r2SCAN+rVV10 run on trigonal thallium silver titanium bromide (TlAgTiBr₆) (P312) finished: principal component of the electric field gradient at the thallium site = -0.26 ×10²¹ V/m², η of the EFG at Tl = 0.00, principal component of the electric field gradient at the silver site = 0.88 ×10²¹ V/m², η of the EFG at Ag = 0.00, principal component of the electric field gradient at the titanium site = -0.125 ×10²¹ V/m², η of the EFG at Ti = 0.00